With HSE06 ΔSCF on r²SCAN+rVV10 geometries, we obtain for an N atom (in C3H8HfN; bonded to 2 C and Hf) of the adsorbed product of the step O-H* + (O)2Hf(NEtMe)2* → (O)3Hf(NEtMe)* + HNEtMe (earlier: Hf(NEtMe)4 binds at O-H and loses NEtMe as HNEtMe, then the grafted group loses NEtMe as HNEtMe to another O-H) on a-SiO₂ functionalized with OH at 4.1 groups/nm² (coverage 0.69 per nm²) (remark: not checked against measurements; one small patch, and a learned potential made the glass; the surface is metastable, as it has a lower form; the product may have lower forms) a core-level N 1s binding-energy shift (relative to N bonded to 2 C and Hf in gaseous Hf(NEtMe)4) of 0.91 eV.